Simulation summary

crystal; symmetry; case; method; remark; result
Ge₂LuRu₂; I4/mmm, no. 139; -; r2SCAN+rVV10; -; volume 17.1 Å³ per atom
Si: the Si(001) surface with 1 B, 1 P, 1 Si and 1 H added, structure ab4b00; -; -; PBEsol; -; energy from the start -2.55 eV
Mg₂O₃Zn; P3̄m1, no. 164; -; r2SCAN meta-GGA; -; "shear modulus 104 GPa; Young's modulus 261 GPa"
lanthanum oxyfluoride; F4̄3m, no. 216; -; HSE06 hybrid DFT; -; theoretical band gap 6.73 eV
1.25 µm of AlGa3As3P, doped to 1e15 cm⁻³; -; -; band-to-band tunnelling in the simulated diode, from HSE06-matched PBE bands; an upper limit; log10 of the tunnelling current at breakdown -20 A/cm²
pyrite-type cobalt phosphosulfide (100); -; nonmagnetic calculation; r2SCAN meta-GGA; -; surface energy 1.34 J/m²
rhodium overlayer separated from the (110) surface of GaP by 2 planes of AlP; -; -; GGA-PBEsol; -; "log10 of the density of mid-gap states 13.54 per eV and cm²; work of separation 2.20 J/m²"
Br₆Ca₂Hg; C2/m, no. 12; -; rev-vdW-DF2; -; energy of formation -1.53 eV per atom
Eu₂F₂Te; I4/mmm, no. 139; -; BEEF-vdW; -; energy of formation -3.02 eV per atom
Li₂Pd; P6/mmm, no. 191; -; r2SCAN meta-GGA; -; net moment 0.00 μB per atom
thorium diantimonide; P4/nmm, no. 129; -; GGA-PBE; -; energy of formation -0.78 eV per atom
Be₃Ni (221); Pm3̄m, no. 221; nonmagnetic calculation; GGA-PBE; -; surface energy 2.27 J/m²